{"formula": "amorphous SiH (atomic ratio Si:H = 76:24, density 2.329 g/cm³)", "xc": "r²SCAN+rVV10", "remark": "a learned potential made the glass; this method failed its lab check; its conductivities tend to be low", "kAF (T = 600 K) [W/mK]": 0.681}